First-principles data

Task: estimate the DD-PBE0 on HSE06 geometries result for a Co-on-Sn substitution (Co<sub>Sn</sub>) in rutile SnO<sub>2</sub> in P4<sub>2</sub>/mnm (charge 0, spin 1/2, about D2h symmetry, nucleus: Co with 6 O at 1.91 to 1.93 Å, part of the defect and with the most spin).
Answer: site spin magnetisation (Voronoi-cell integration) 1.151 electrons

Q: What does DD-PBE0 on HSE06 geometries give for a Si–vacancy defect pair (Si<sub>B</sub>–Va<sub>B</sub>) in h-BN in P6<sub>3</sub>/mmc (at the measured lattice, charge -1, spin 1/2, about C1 symmetry, nucleus: Si with 4 N at 1.64 to 1.92 Å, part of the defect, 4.01 Å from the atom with the most spin)?
A: The site spin magnetisation (Voronoi-cell integration) is 0.002 electrons.

Q: What does r2SCAN on HSE06 geometries give for an In–S defect pair (In<sub>Si</sub>–S<sub>Si</sub>) in diamond cubic Si (charge 0, spin 1/2, about C3v symmetry, nucleus: In with 3 Si at 2.52 Å and 1 S at 2.69 Å, part of the defect, 3.99 Å from the atom with the most spin) (remark: probably depends on the cell's size)?
A: The site spin magnetisation (Voronoi-cell integration) is 0.015 electrons.

Q: What does DD-PBE0 on HSE06 geometries give for an Au-on-Zr substitution (Au<sub>Zr</sub>) in monoclinic ZrO<sub>2</sub> (charge -2, spin 1/2, about C1 symmetry, nucleus: Zr with 7 O at 2.07 to 2.30 Å, 3.05 Å from the atom with the most spin)?
A: The site spin magnetisation (Voronoi-cell integration) is -0.001 electrons.

Q: What does hybrid DFT (HSE06) give for a Ga-on-P antisite (Ga<sub>P</sub>) in zinc blende GaP in F-43m (charge 0, spin 1, about C3v symmetry, nucleus: P with 4 Ga at 2.36 Å, 7.72 Å from the atom with the most spin, mean of 6 alike) (remark: the ground state is unsure)?
A: The site spin magnetisation (Voronoi-cell integration) is 0.017 electrons, the PAW-sphere s spin population of the atom is 0.001 electrons and the PAW-sphere p spin population of the atom is 0.010 electrons.

Task: estimate the r2SCAN on HSE06 geometries result for a F–Zr defect pair (F<sub>O</sub>–Zr<sub>Y</sub>) in cubic Y<sub>2</sub>O<sub>3</sub> in Ia-3 (charge +1, spin 1/2, on the Y site with 6 O at a mean 2.28 Å, about C1 symmetry, nucleus: Zr with 5 O at 2.06 to 2.25 Å, part of the defect and with the most spin).
Answer: site spin magnetisation (Voronoi-cell integration) 0.457 electrons

Task: estimate the r2SCAN on HSE06 geometries result for a Cl–Ti defect pair (Cl<sub>C</sub>–Ti<sub>Si</sub>) in 4H-SiC in P6<sub>3</sub>mc (4H polytype, charge 0, spin 1/2, on the quasi-cubic site of C and the quasi-cubic site of Si, about Cs symmetry, nucleus: C with 3 Si at 1.84 to 1.87 Å and 1 Ti at 1.96 Å, 1.96 Å from the atom with the most spin) (remark: the ground state is unsure).
Answer: site spin magnetisation (Voronoi-cell integration) -0.013 electrons

Q: What does PBEsol on HSE06 geometries give for a La–La defect pair (La<sub>Hf</sub>–La<sub>Hf</sub>) in hafnon (HfSiO<sub>4</sub>) (charge -1, spin 1/2, about C2h symmetry, nucleus: Hf with 8 O at 2.07 to 2.33 Å, 4.51 Å from the atom with the most spin, mean of 2 alike)?
A: The site spin magnetisation (Voronoi-cell integration) is -0.002 electrons.

Task: estimate the hybrid DFT (HSE06) result for a Pt-on-Al substitution (Pt<sub>Al</sub>) in α-Al<sub>2</sub>O<sub>3</sub> (charge +2, spin 1/2, about C1 symmetry, nucleus: Pt with 6 O at 1.90 to 1.98 Å, part of the defect and with the most spin).
Answer: site spin magnetisation (Voronoi-cell integration) 0.372 electrons, PAW-sphere s spin population of the atom 0.001 electrons, PAW-sphere p spin population of the atom 0.001 electrons and integrated d spin density inside the atomic PAW sphere 0.368 electrons

Task: estimate the PBEsol on HSE06 geometries result for a Sn–H defect pair (Sn<sub>Ge</sub>–H<sub>i</sub>) in zinc blende Si<sub>0.5</sub>Ge<sub>0.5</sub> in F-43m (an ordered alloy, charge 0, spin 1/2, about C3v symmetry, nucleus: H with 1 Si at 1.56 Å, part of the defect, 4.41 Å from the atom with the most spin) (remark: this charge is never the stable one; sensitive to the k-mesh).
Answer: site spin magnetisation (Voronoi-cell integration) 0.022 electrons

Task: estimate the r2SCAN on HSE06 geometries result for interstitial Ir in beta-Si3N4 in P63/m (charge +2, spin 1/2, about Ci symmetry, nucleus: Si with 4 N at 1.71 to 1.78 Å, 2.8 Å from the atom with the most spin, mean of 2 alike).
Answer: site spin magnetisation (Voronoi-cell integration) 0.000 electrons

Task: estimate the PBEsol on HSE06 geometries result for a Rh interstitial defect (Rh<sub>i</sub>) in monoclinic HfO<sub>2</sub> in P2<sub>1</sub>/c (charge 0, spin 1/2, about C1 symmetry, nucleus: Hf with 7 O at 2.04 to 2.35 Å, 2.9 Å from the atom with the most spin) (remark: this charge is never the stable one).
Answer: site spin magnetisation (Voronoi-cell integration) -0.005 electrons

Q: What does hybrid DFT (HSE06) give for Pb on Si's site in α-quartz SiO2 in P3221 (charge -1, spin 1/2, about C1 symmetry, nucleus: Pb with 4 O at 2.10 to 2.18 Å, part of the defect and with the most spin)?
A: The site spin magnetisation (Voronoi-cell integration) is 0.331 electrons, the PAW-sphere s spin population of the atom is 0.271 electrons, the PAW-sphere p spin population of the atom is -0.007 electrons and the integrated d spin density inside the atomic PAW sphere is 0.005 electrons.

Task: estimate the PBEsol on HSE06 geometries result for In on Ga's site next to interstitial F in wurtzite GaN in P63mc (charge 0, spin 1/2, about C1 symmetry, nucleus: Ga with 4 N at 1.90 to 1.93 Å, 1.9 Å from the atom with the most spin) (remark: this charge is never the stable one).
Answer: site spin magnetisation (Voronoi-cell integration) -0.002 electrons

Q: What does PBEsol on HSE06 geometries give for a Ga–S defect pair (Ga<sub>As</sub>–S<sub>As</sub>) in ZB GaAs (charge 0, spin 1/2, about C1 symmetry, nucleus: As with 4 Ga at 2.45 to 2.51 Å, 3.95 Å from the atom with the most spin) (remark: sensitive to the k-mesh)?
A: The site spin magnetisation (Voronoi-cell integration) is 0.058 electrons.

Task: estimate the PBEsol on HSE06 geometries result for a vanadium-on-Si substitution in sinoite (Si<sub>2</sub>N<sub>2</sub>O) (charge -2, spin 3/2, about C1 symmetry, nucleus: Si with 1 O at 1.64 Å and 3 N at 1.65 to 1.76 Å, 3.28 Å from the atom with the most spin).
Answer: site spin magnetisation (Voronoi-cell integration) 0.017 electrons

Task: estimate the DD-PBE0 on HSE06 geometries result for a Hf–O defect pair (Hf<sub>La</sub>–O<sub>i</sub>) in hexagonal La<sub>2</sub>O<sub>3</sub> in P-3m1 (charge +2, spin 1/2, about C1 symmetry, nucleus: La with 8 O at 2.34 to 3.03 Å, 2.77 Å from the atom with the most spin).
Answer: site spin magnetisation (Voronoi-cell integration) -0.006 electrons

Q: What does DD-PBE0 on HSE06 geometries give for Co on a lattice site (Co<sub>Ge</sub>) in diamond-cubic Ge in Fd-3m (at the measured lattice, charge 0, spin 1/2, about C3v symmetry, nucleus: Co with 4 Ge at 2.35 to 2.38 Å, part of the defect and with the most spin) (remark: may be spin-contaminated)?
A: The site spin magnetisation (Voronoi-cell integration) is 1.420 electrons.

Q: What does PBEsol on HSE06 geometries give for a Sc–Y defect pair (Sc<sub>Hf</sub>–Y<sub>Hf</sub>) in ordered Hf<sub>0.5</sub>Zr<sub>0.5</sub>O<sub>2</sub> in Pc (polar orthorhombic phase, Hf and Zr in alternate (001) planes, charge -1, spin 1/2, about C1 symmetry, nucleus: Hf with 7 O at 2.08 to 2.23 Å, 3.58 Å from the atom with the most spin) (remark: this charge is never the stable one)?
A: The site spin magnetisation (Voronoi-cell integration) is -0.004 electrons.

Task: estimate the DD-PBE0 on HSE06 geometries result for Ge on Al's site next to Sc on Al's site in wurtzite AlN in P63mc (charge 0, spin 1/2, about C1 symmetry, nucleus: Sc with 4 N at 2.05 to 2.10 Å, part of the defect, 2.86 Å from the atom with the most spin) (remark: this charge is never the stable one).
Answer: site spin magnetisation (Voronoi-cell integration) 0.203 electrons

Task: estimate the DD-PBE0 on HSE06 geometries result for Sc on Mg's site next to Ti on Mg's site in MgO in Fm-3m (charge 0, spin 3/2, about C2v symmetry, nucleus: Ti with 6 O at 2.17 to 2.23 Å, part of the defect and with the most spin).
Answer: site spin magnetisation (Voronoi-cell integration) 1.976 electrons

Q: What does r2SCAN on HSE06 geometries give for a F–vacancy defect pair (F<sub>O</sub>–Va<sub>Si</sub>) in ZrSiO<sub>4</sub> in I4<sub>1</sub>/amd (charge 0, spin 1/2, about Cs symmetry, nucleus: F with 2 Zr at 2.04 to 2.24 Å, part of the defect, 2.65 Å from the atom with the most spin)?
A: The site spin magnetisation (Voronoi-cell integration) is 0.000 electrons.